C2Cl3N (Cmc21), at 3 GPa / HSE06+D3 / a-axis length: 6.776 Å / b: 6.707 Å / lattice parameter c: 9.501 Å / crystal density: 2.221 g/cm^3 / average nearest-neighbor distance: 1.504 Å / mean radius of the first coordination shell around the chlorine site: 1.753 Å
GaBiS (C2/m) / HSE06+D3 / shortest Bi–neighbor distance in the first coordination shell: 2.689 Å / distance from Bi to its farthest first-shell neighbor: 2.971 Å
CdTlSbS (R3m) / MACE-MPA-0 (machine-learned potential) / min. optical phonon freq. at Γ (imag. as negative): 33.24 1/cm
Hf₅Al₄ (P6₃/mcm) / HSEsol / electronic DOS in a window of about ±0.4 eV centered on the Fermi energy: 0.598 states/eV per atom
PbSbAsO₆ (P312) / PBEsol / electron effective mass: 0.36 mₑ
RhCo₄ (I4/m) / PET-OMat-S (machine-learned potential) (remark: without LO-TO splitting) / ω_max(Γ): 226 1/cm
Al₃Te₄ (C2/m) / PET-OMat-S (machine-learned potential) (remark: without LO-TO splitting) / ω_max(Γ): 313 1/cm
AuCuBi₂O₂S₂ (P4̄m2), cell parameters taken from AgCuBi₂O₂S₂ / r²SCAN+D3(BJ) / hole effective mass (harmonic mean over directions): 0.486 mₑ / median energy of optical excitations: 4.308 eV
AlGaTeSSe (Pc), +3.38% shear strain between [100] and [010] / GLLB-SC / hole effective mass (harmonic mean over directions): 0.559 mₑ
C₂₆H₂₆S₂ (P1̄), P = 2 GPa / r²SCAN+D3(BJ) / min. optical phonon freq. at Γ (imag. as negative): 70.67 1/cm
Nb₈Ag (I4/mmm) / SevenNet-0 (machine-learned potential) (remark: without LO-TO splitting) / ω_max(Γ): 159 1/cm
PdNi₇Si₈ (Cm), ε_biax = +1% in the (010) plane / r2SCAN / a-axis length: 11.42 Å / b: 6.562 Å / lattice parameter c: 5.269 Å / crystal density: 6.239 g/cm^3 / average nearest-neighbor distance: 2.286 Å / shortest Ni–neighbor distance in the first coordination shell: 2.254 Å